We ran r2SCAN on RaN2 (C2/c) and found that its DOS near EF (about ±0.2 eV) is 0.585 states/eV per atom.
When AgNi2Ru4 (#44) (in the Ni2AgCu4 lattice) is calculated with r2SCAN, the DOS near EF (about ±0.2 eV) is 0.872 states/eV per atom.
We ran BEEF-vdW on PdTa6V2 (#71) and found that its DOS near EF (about ±0.2 eV) is 0.919 states/eV per atom.
We ran GFN1-xTB (tight binding) on Mo2Se6Ti (#156) (under +3.6% shear between [1-100] and [11-20]) and found that its DOS near EF (about ±0.2 eV) is 0.536 states/eV per atom, its E(ε) − E(0) is 2.795 meV atom⁻¹ and its shear stress σs is 1.367 GPa.
We ran PBEsol on GaNi3 (#139) and found that its DOS near EF (about ±0.2 eV) is 1.309 states/eV per atom and its mean Fermi speed is 1.815 10⁵ m/s.
We ran BEEF-vdW on lutetium monoselenide (LuSe) (#194) (in the LuTe lattice) and found that its DOS near EF (about ±0.2 eV) is 0.429 states/eV per atom.
We ran WC on B2 RuSc (#221) and found that its DOS near EF (about ±0.2 eV) is 0.957 states/eV per atom, its mean Fermi speed is 5.124 10⁵ m/s, its Hill-averaged shear modulus GH is 59.77 GPa, its isotropic Young's modulus in the Voigt–Reuss–Hill (VRH) scheme is 159.5 GPa, its elastic stiffness constant C11 is 264.1 GPa and its elastic stiffness constant C12 is 108.2 GPa. In experiments on it, the Young's modulus is 155 GPa (B2).
When GaMnPd2 (#225) is calculated with OFR2, the DOS near EF (about ±0.2 eV) is 0.462 states/eV per atom, the mean Fermi speed is 6.949 10⁵ m/s, the spin polarization near the Fermi level is -18.33 % and the maximum atom-resolved spin moment is 3.896 μB.
When α-Sr2VO4 (I4/mmm) (+0.75% biaxial strain in the (001) plane) is calculated with PBEsol, the DOS near EF (about ±0.2 eV) is 0.358 states/eV per atom, the spin polarization near the Fermi level is 83.95 %, the maximum atom-resolved spin moment is 0.749 μB, the E(ε) − E(0) is 1.282 meV atom⁻¹ and the average in-plane stress (tensile positive) is 1.957 GPa.
We ran r2SCAN on CuMnSn (#107) (at p = 8 GPa) and found that its DOS near EF (about ±0.2 eV) is 0.509 states/eV per atom, its mean Fermi speed is 4.697 10⁵ m/s, its spin polarization near the Fermi level is -54.75 % and its maximum atom-resolved spin moment is 3.711 μB.
When tantalum disulfide (TaS2) (#166) (at p = 1 GPa) is calculated with LDA, the DOS near EF (about ±0.2 eV) is 0.528 states/eV per atom.
We ran r2SCAN on Ca3ScAu4 (P4/mmm) (-3% biaxial strain in the (001) plane) and found that its DOS near EF (about ±0.2 eV) is 0.659 states/eV per atom and its average in-plane stress (tensile positive) is -2.945 GPa.
We ran PBEsol on a two-dimensional (2D) nanosheet of GeSeTe and found that its DOS near EF (about ±0.2 eV) is 0.579 states/eV per atom.
We ran PBEsol on HfV2N2 (Immm) (on the lattice of HfTi2N2) and found that its DOS near EF (about ±0.2 eV) is 0.763 states/eV per atom, its Hill-averaged shear modulus GH is 95.00 GPa, its isotropic Young's modulus in the Voigt–Reuss–Hill (VRH) scheme is 239.4 GPa, its ν (Hill average) is 0.260, its longitudinal sound velocity vl (polycrystalline) is 5.878 km/s and its shear sound speed (polycrystalline) is 3.348 km/s.
When IrCo2CuAl4 (R-3m) is calculated with HSE06, the DOS near EF (about ±0.2 eV) is 0.479 states/eV per atom.
We ran MS1 on GeLa2Sn2 (#63) and found that its DOS near EF (about ±0.2 eV) is 0.702 states/eV per atom.